Simulation summary

| Formula | System | Functional | Remark | Quadrupole coupling C_Q of ¹⁷O [MHz] |
|---|---|---|---|---|
| amorphous InGaZnO4 (cooled at 270 K/ps) | O atom (bonded to 2 Ga and 2 Zn; 2.99 Å from the defect) at interstitial H (charge -1; as a hydroxyl; nearest metals Ga at 2.2 Å, Ga at 2.3 Å, Ga at 2.6 Å, Zn at 2.7 Å and Ga at 2.8 Å) | HSE06 on r2SCAN geometries | such values missed their lab check; a learned potential made the glass; metals trap two of the electrons, and in HSE06 such forms are almost never as stable as charge +1; includes a lasting rearrangement of the glass | -3.63 |